Simulation summary

formula; space group; case; method; result
hafnium titanium oxide (HfTi2O3); P-6; -; r²SCAN+U with the gap of HSE06, with independent particles; "film's extinction coefficient k at 365 nm 2.40; film's refractive index n at 365 nm 1.78"
C16Hf31N16; R3m; -; r²SCAN; "shear modulus 190 GPa; Young's modulus 456 GPa"
strontium neodymium telluride (SrNd3Te4); R-3m; -; r²SCAN; bulk modulus 54 GPa
Br2Ca6IN3; P-3m1; -; r²SCAN; "density 3.72 g/cm³; energy above competing phases 4 meV/atom; cohesive energy 4.12 eV/atom"
vanadium rhodium germanide (VRhGe); F-43m; -; r²SCAN+rVV10; "shear modulus 66 GPa; Young's modulus 176 GPa"
gallium aluminum phosphide (Ga2AlP3); P3m1; -; r²SCAN; "shear modulus 56 GPa; Young's modulus 138 GPa"
copper aluminum silicide (Cu4AlSi); Amm2; spin-orbit: if heavy; r²SCAN; resistivity at 300 K of a square wire 8 nm wide in r2SCAN, with any correction for spin-orbit coupling 15.0 μΩ cm
KHg2 intermetallic; Imma; (103) face; r²SCAN; surface energy 0.3 J/m2